## Ag3TlTiS4 (silver thallium titanium sulfide) (P-43m, No. 215)
vdW-DF-cx results
CBM effective mass: 1.11 m0

## ordered ZnS0.2Te0.8 (I-4, No. 82)
r2SCAN+rVV10 results
CBM effective mass: 0.12 m0

## RbKNaAs (rubidium potassium sodium arsenide) (F-43m, No. 216)
HSE06 results
calculated bandgap energy: 1.15 eV

## ordered Mg0.5Cd0.5S (P-4m2, No. 115)
B3LYP results
calculated bandgap energy: 3.44 eV

## F2IK (P63/mmc, No. 194), (10-10) plane strained biaxially by +1.5%
WC results
energy difference ΔE with respect to the unstrained lattice: 1.275 meV per atom
direction-averaged in-plane stress σ_ip (positive for tension): 0.512 GPa

## ZrNbMoN3 (zirconium niobium molybdenum nitride) (P-3m1, No. 164)
r2SCAN+rVV10 results
V/N: 10.9 Å3/atom

## Zr3InC (zirconium indium carbide) (Pm-3m, No. 221)
HSE03 results
V/N: 18.9 Å3/atom

## ordered Ga0.8Al0.2P0.8As0.2 (I-4m2, No. 119)
r2SCAN+rVV10 results
V/N: 20.6 Å3/atom